- Li4CaSb2 in R-3m, No. 166: HSE06 electron band mass 0.34 m₀
- Mg2GeSe4 in I-42m, No. 121: r2SCAN+SOC electron band mass 0.74 m₀
- FrKBr2 in R-3m, No. 166: vdW-DF2 electron band mass 0.35 m₀
- BaMgBiF in P4/nmm, No. 129: r²SCAN electron band mass 0.34 m₀
- KrH2 in P42/mnm, No. 136: rVV10 electron band mass 0.70 m₀
- Zn2GeSiAs4 in I-4, No. 82: HSE06 electron band mass 0.18 m₀
- MgGaScSe2Te2 in C2, No. 5: GGA-PBEsol electron band mass 0.51 m₀
- Ga2AlB2P5 in R3m, No. 160: r2SCAN+rVV10+SOC electron band mass 0.38 m₀
- KNaRbIrH6 in F-43m: HSE06 electron band mass 0.47 m₀
- SiSe2O6 in P21/c, No. 14: optPBE-vdW (remark: doubtful) electron band mass 1.35 m₀
- LuSc3S3O4 in Amm2: mTASK (remark: doubtful) electron band mass 0.39 m₀
- NaLiZrF6 in P312, No. 149: GGA-PBEsol (remark: doubtful) electron band mass 5.67 m₀
- CaSc2TiO6 in R-3, No. 148: HSE06 electron band mass 2.97 m₀
- MgMn3SeTe3 in C2, No. 5: GGA-PBEsol electron band mass 2.23 m₀
- CaAl2SnO6 in R3, No. 146: r²SCAN electron band mass 0.41 m₀
- SnSiSe4 in I-4, No. 82: mBJ electron band mass 0.93 m₀